Calculated properties

## In-site-doped InP (F-43m) with 6.1×10²⁰ Si atoms per cm³ (3.12% of that sublattice), periodic array of neutral dopants, at the undoped r2SCAN+rVV10 lattice, no spin-orbit coupling
DFT-r2SCAN results
remark: the same calculation in HSE06 missed its lab check; the sampled k-points may miss some valleys
electron effective mass from the plasma frequency: 0.287 m₀
ωp (unscreened): 1.72 eV

## diamond cubic Si (Fd3̄m), H at an interstitial site paired with a single vacancy, in its lowest form at each charge
DD-r²SCAN results
remark: the spin is unsure
charge-state -1 relaxation volume, Fermi level pinned to the valence band edge: -7.1 Å3
relaxation volume ΔV_rel of the -1 charge state, Fermi energy at the conduction band edge: -4.3 Å3
rate of change of the formation energy with equibiaxial tensile strain in (001), charge -1, Fermi level at the top of the valence band: 55 meV/%
rate of change of the formation energy with uniaxial-stress tensile strain along [110], q = -1, Fermi energy at the valence band edge, lowest value over orientations: -2 meV/%
strain coefficient of the formation energy (tension positive) for uniaxial loading along [110] with free lateral relaxation, most positive over orientations, charge -1, Fermi level at EV: 54 meV/%

## trigonal Pt₂Al₃ (P3̄m1), 0.2 at.% excess Pt
RPBE + dilute-defect thermodynamics results
remark: the same calculation in r2SCAN missed its lab check on diffusion in compounds
Q_eff(V_Al, ⟂ c, 300 °C) = E_f + Em: 1.64 eV
Q_eff(V_Pt, ⟂ c, 300 °C) = E_f + Em: 5.11 eV
apparent basal-plane diffusion activation energy at 300 °C, Pt antisite–vacancy complex mechanism, formation plus migration: 1.60 eV
Q_eff (E_f + Em) for diffusion via Al interstitials, ⊥ c, 300 °C: 3.20 eV
Q_eff (E_f + Em) for diffusion via Pt interstitials, ⊥ c, 300 °C: 1.97 eV

## gaseous SiEtF2⁺, singlet, cation of: ethyldifluorosilicon
ωB97X-D3(BJ) results
Si(center)–C(ligand) distance: 1.814 Å
Si(center)–F(ligand) distance: 1.542 Å
θ(C–Si–F): 123 °
F–Si–F angle: 113 °

## bare TiSi₂ (C54) (001), reaction Hf(NMe2)4 → Hf(NMe2)3* + NMe2* (Hf(NMe2)4 = tetrakis(dimethylamido)hafnium) at a full inhibitor layer of butanethiol (bound by BuSH → C4H9S* + H*; 5.1 per nm²), 1.57 nm² cell, gas at 10 Pa
transition-state theory on optB88-vdW//r²SCAN+rVV10 results
remark: not checked against measurements; a surface atom is drawn up, over an unknown barrier; from a constrained structure, not a true saddle; includes a rearrangement of the surface; other bonds change too; the inhibitors move aside, over an unknown barrier; the slab has a lower form; with estimated vibrations
log10 k_fwd (k_fwd in s⁻¹, adsorbed reactant) at 250 °C: -24.9

## CHCC* → CH* + C2* on O-precovered, Si-terminated CoSi₂(111) (8.1 O/nm²), 1.12 nm² cell
optB88-vdW//rev-vdW-DF2 results
remark: the same calculation in rev-vdW-DF2 missed its lab check on clean surfaces' barriers; the surface itself rearranges; the layer rearranges into a lower form than its reference; an adsorbed state may be short-lived; the layer has a lower arrangement that the search missed; the barrier may be too high, as the path starts above the reactants' lowest state; counts from the reactant's rearranged layer; the top may be too high, as its layer is in a higher form than the reactant's; the search may have missed a lower arrangement of the layer; may include a further rebuilding of the surface
activation energy from the adsorbed reactant: 1.91 eV
reverse barrier height, Eb,rev, from products at infinite separation on the surface: 0.79 eV

## thiophene adsorbed on TiN(111), with a full layer of O in the places of the next N, and H on one O in three, coverage 1.08 per nm², intact
r²SCAN+rVV10 results
remark: an idealized termination
net Bader charge of the adsorbate: 0.05 e
adsorption-induced work function change: -0.05 eV

## surface reaction CH₃CH₂CH₂* → CH₃CHCH₂* + H* on the Al-terminated γ-TiAl(110) surface
harmonic transition-state theory on RPBE//rev-vdW-DF2 results
base-10 logarithm of the forward reaction rate constant in s⁻¹ at 200 °C: 1.0
base-10 logarithm of the forward reaction rate constant in s⁻¹ at 300 °C: 3.0
base-10 logarithm of the forward reaction rate constant in s⁻¹ at 400 °C: 4.5
log₁₀(k_−1/s⁻¹), reverse step, per site with θ = 1 for each reacting adsorbate, T = 300 °C: 3.3

## gaseous InCl2(OEt), name: dichloro(ethoxo)indium
ωB97X-D3(BJ) results
minimum center–ligand bond length r(In–Cl): 2.285 Å
longest In(center)–Cl(ligand) distance: 2.300 Å
indium–oxygen distance: 1.954 Å
Cl–In–Cl angle: 120 °
θ(Cl–In–O): 120 °

## amorphous SiO₂ surface with an OH density of 4.1 nm⁻², reaction [C5H13O2Si]* + Mo(cht)(CO)3 → [C5H13O2Si]Mo(cht)(CO)2* + CO (Mo(cht)(CO)3 = tricarbonyl(cycloheptatriene)molybdenum) at a full inhibitor layer of trimethoxy(propyl)silane (bound by Si(nPr)(OMe)3 + H* → SiC5H13O2* + CH4O; 2.8 per nm²), 1.45 nm² cell
r²SCAN+rVV10 results
remark: an unconfirmed saddle; one patch of a glass that a learned potential made; the slab has a lower form
transition-state Mo–O distance (reacting atoms): 2.51 Å
transition-state Mo–C distance (reacting atoms): 2.81 Å

## unsupported 6-cation-layer Hf₀.₅Zr₀.₅O₂ (100) slab cleaved from the antipolar Pbca phase, indexed on a 10.0 × 5.2 × 5.1 Å cell, Hf and Zr in alternate planes, with 2 × (O replaced by 2 F) on each face per 27 Å² cell
one-shot HSE06 on r²SCAN+rVV10 orbitals and geometries results
remark: this method missed its lab check; the k-mesh can miss a band edge
ionisation energy from the bulk band edge (mean of both faces): 8.73 eV

## Sr2Pt2Cd (Immm), r2SCAN structure, axes a < b < c
LAK + Boltzmann transport with a constant mean free path results
remark: not checked against measurements
transverse ordinary magnetoresistance Δρ/ρ0 (three-axis mean, B × mean free path = 100 T·nm): 0.89 %
transverse ordinary magnetoresistance Δρ/ρ0 (three-axis mean, B × mean free path = 1000 T·nm): 30 %
orbital LMR at B × MFP = 100 T nm (mean of three axes): 0.42 %
orbital LMR at B × MFP = 1000 T nm (mean of three axes): 12 %

## hexagonal Zr (P6₃/mmc), O bound to a monovacancy, vacancies in equilibrium, under 1 bar of O2, if no compound forms
DFT-r2SCAN results
remark: not checked against measurements; a site further from the vacancy may bind it more; beyond the dilute limit, so only a formal value
log₁₀ ceq (dissolved O atoms per host atom, T = 100 °C): 46.4
log₁₀ ceq (dissolved O atoms per host atom, T = 400 °C): 24.1
log₁₀ ceq (dissolved O atoms per host atom, T = 800 °C): 13.8

## rhombohedral Bi₃Se₄ (R3̄m), r2SCAN structure
HSE06 + Boltzmann transport with a constant mean free path results
remark: the same calculation in r2SCAN missed its lab check; without dispersion, so weakly bound layers or chains may lie too far apart; so anisotropic that a polycrystal's value can lie far from the mean
apparent charge-carrier density from the modulus of the mean Hall constant at 295 K: 1.61 ×10²² cm⁻³
Hall mobility μH at 295 K per nanometer of mean free path: 1.13 cm2/V·s

## NHNH* → NHN* + H* on W(110)
harmonic transition-state theory on RPBE//rev-vdW-DF2 results
base-10 logarithm of the forward reaction rate constant in s⁻¹ at 200 °C: 2.6
base-10 logarithm of the forward reaction rate constant in s⁻¹ at 300 °C: 4.5
base-10 logarithm of the forward reaction rate constant in s⁻¹ at 400 °C: 5.8
log₁₀(k_−1/s⁻¹), reverse step, per site with θ = 1 for each reacting adsorbate, T = 300 °C: -1.0
log10 of the reaction probability per gas-surface collision at 300 °C: 0.0

## hexagonal Laves phase ReBe₂
RPBE + Boltzmann transport results
remark: the same calculation in r2SCAN missed its lab check
a-axis phonon-limited resistivity at 373 K: 25.3 μΩ cm
electron-phonon resistivity at 373 K along [001]: 17.4 μΩ cm
direction-averaged phonon-limited resistivity at 373 K: 22.0 μΩ cm

## atomic Cl adsorbed on β-Si3N4(0001) with 6.0 Si-H and 6.0 NH per nm², coverage 0.67 per nm²
r²SCAN+rVV10 results
remark: the gap nearly closes, so it's sensitive to the cell and method
non-local van der Waals contribution to the adsorption energy: -0.13 eV
zero-point energy change upon adsorption (ΔZPE): 0.02 eV
highest-frequency harmonic mode of the adsorbate: 120 cm⁻¹

## gas-phase reaction AlMe2Et → AlMe2 + Et
a collision-limit estimate on ωB97M-V//PBE0-D3(BJ) results
remark: not checked against measurements
common logarithm of an upper bound on the high-pressure-limit rate constant in s⁻¹ at 200 °C: -17.9
common logarithm of an upper bound on the high-pressure-limit rate constant in s⁻¹ at 300 °C: -11.6
common logarithm of an upper bound on the high-pressure-limit rate constant in s⁻¹ at 400 °C: -7.1

## perovskite SrHfO3, (001) film at -1% biaxial strain, space group P21/m, pseudocubic axes a ≤ b
DFT-PBEsol results
remark: the same calculation in PBEsol on the r2SCAN+rVV10 structure missed its lab check
electronic dielectric constant along a: 4.44
electronic dielectric constant ε∞ along b: 4.42
high-frequency dielectric constant along c: 4.47

## amorphous In-Ga-Zn-O (In:Ga:Zn = 5:1:3), O atom (neighbours Zn at 1.96 Å (which has 4 O), In at 2.17 Å (6 O), In at 2.26 Å (6 O), In at 2.28 Å (6 O)), defect-free, quenched sample 1
DFT-r2SCAN results
remark: not checked against measurements; a learned potential made the glass
initial-state chemical shift of the O 1s binding energy from its mean in the defect-free film: 0.05 eV

## Ag at the coherent Σ3 (112)[11̄0] twin STGB of Mo (bcc), substituting for Mo, 1.37 solute atoms per nm²
PBEsol + Landauer transport results
remark: the same calculation in r2SCAN missed its lab check on pure metals' clean boundaries; may not be converged
solute-induced increase in specific grain boundary resistance: 0.065 fΩ m²
areal resistance: 0.713 fΩ m²
mean electron reflection probability: 47.0 %
areal Landauer conductance: 0.6581 ×10¹⁵ S/m²

## breaking of the Si-Ge bond in a cluster model of SiGe, Si(GeH₃)(OH)₂-GeH₃, on reaction with HCl in the aqueous phase, 3 further explicit waters, etchant at 1 mol/L, its parts already together, direct path with no adduct
r²SCAN-D4/SMD//B3LYP-D4 results
remark: this method missed its lab check
ΔG(separated reactants → reactant complex) at 25 °C: 9.5 kJ mol⁻¹
G_rel of the first TS (Si-Cl forming, Si-Ge breaking) at 25 °C, referenced to the free reactants: 96.8 kJ mol⁻¹
Gibbs energy with respect to the infinitely separated reactants of the intermediate with the bond cleaved and a new group attached to the centre at 25 °C: 74.3 kJ mol⁻¹
free energy of the second transition state (2 hydrogen transfers) with respect to the isolated reactants at 25 °C: 68.7 kJ mol⁻¹
ΔG of the product complex vs. separated reactants (25 °C): -47.0 kJ mol⁻¹

## h-BN-like GaN with 8.33% Y substitution on the cation sublattice, layers constrained to be planar, clamped to the wurtzite phase's (0001) plane at -1% biaxial strain, one quasi-random Ga44Y4N48 cell
DFT (LDA) results
remark: not checked against measurements
energy relative to the wurtzite film: 554.3 meV per formula unit

## gas-phase reaction Ru(chd)(CO)3 → Ru(chd)(CO)2 + CO, chd: 1,3-cyclohexadiene
PBE0-D3(BJ) results
Ru-C internuclear distance to the outgoing ligand in the undissociated reactant: 1.915 Å
total bond order to the leaving ligand (Wiberg-Mayer analysis): 0.88
inverse compliance constant of the breaking bond: 265 N/m
total Bader charge of the departing ligand in the reactant complex: -0.18 e
electronic dissociation energy to unrelaxed fragments: 210 kJ mol⁻¹

## polar Pca2₁ ZrO₂ with cation-site Ga and anion-site F fractions of 12.5% and 6.25% respectively, stress-free, one quasi-random Zr28Ga4O60F4 cell, uniform polarization reversal through the tetragonal structure
DFT (LDA) results
remark: the same calculation in r2SCAN+rVV10 missed its lab check; real films switch at far lower fields
forward-switching intrinsic Ec, from the steepest gradient of the energy–polarization path: 9.5 MV/cm
Ec,int from the path's maximum slope, backward direction: 5.6 MV/cm

## amorphous In-Ga-Zn-O (In:Ga:Zn = 2:1:1), In atom (bonded to 5 O at 2.05 to 2.21 Å), defect-free, quenched sample 3
r²SCAN with semicore states results
remark: such values missed their lab check, which had only other elements; a learned potential made the glass
¹¹⁵In quadrupolar coupling constant C_Q: 321 MHz

## hcp Sr (P63/mmc), r2SCAN structure
LAK results
product of bulk resistivity and electron mean free path for current along a, with constant mean free path: 35.6 ×10⁻¹⁶ Ω m²
ρ₀λ product along c (constant mean free path approximation): 21.8 ×10⁻¹⁶ Ω m²
resistivity × mean free path (constant MFP, based on direction-averaged conductivity): 29.4 ×10⁻¹⁶ Ω m²

## amorphous In-Ga-Zn-O (In:Ga:Zn = 5:1:6), O atom (bonded to 1 In and 3 Zn; 3.99 Å from the defect) at interstitial H (charge -1; as a hydroxyl; nearest metals Zn at 2.4 Å, In at 2.6 Å, In at 2.8 Å, In at 2.9 Å and In at 3.1 Å)
DFT-r2SCAN results
remark: such values missed their lab check; a learned potential made the glass; metals trap two of the electrons, and in HSE06 such forms are almost never as stable as charge +1; includes a lasting rearrangement of the glass
¹⁷O quadrupole coupling constant (C_Q): -1.58 MHz
electric-field-gradient (EFG) asymmetry η: 0.77

## O vacancy with 2 added H atoms near the amorphous HfO₂/amorphous In₃GaZn₂O₈ interface, 0.5 Å into the amorphous In3GaZn2O8 from interface 2
DFT-HSE06 results
remark: one site in one model; one charge is only metastable; the glass itself may hold the carrier; the passivant doesn't stay bonded at the defect; the defect moves or rebonds away from this site; its depth differs with its charge; this method missed its lab check
thermodynamic charge-state transition energy (+4/+2) measured from the valence band top of amorphous In₃GaZn₂O₈: 2.44 eV

## hexagonal BaZnSn (P6₃/mmc), r2SCAN structure
DFT-PBEsol results
product of bulk resistivity and electron mean free path for current along a, with constant mean free path: 54.7 ×10⁻¹⁶ Ω m²
ρ₀λ product along c (constant mean free path approximation): 139 ×10⁻¹⁶ Ω m²
resistivity × mean free path (constant MFP, based on direction-averaged conductivity): 68.6 ×10⁻¹⁶ Ω m²

## O-site F dopant in a-In₂O₃, at an O site originally bonded to In at 2.06 Å, In at 2.13 Å, In at 2.21 Å, In at 2.44 Å, Fermi level at the conduction band minimum, against ½F2 and ½O2
DFT-r2SCAN results
remark: a learned potential made the glass; not checked against measurements; one site in one model
ΔEf (charge +1): -1.43 eV

## amorphous ternary oxide containing indium and zinc in a mole ratio of 1 to 1, O atom (bonded to 1 In and 3 Zn; 3.14 Å from the defect) at an O vacancy holding two H (charge +2; as one H on metal and a hydroxyl; the missing O was bonded to 4 In; nearest metals In at 1.9 Å, In at 2.2 Å, In at 2.3 Å, In at 2.3 Å and Zn at 3.5 Å)
LAK on r²SCAN geometries results
remark: such values missed their lab check; a learned potential made the glass
¹⁷O quadrupole coupling constant (C_Q): -1.40 MHz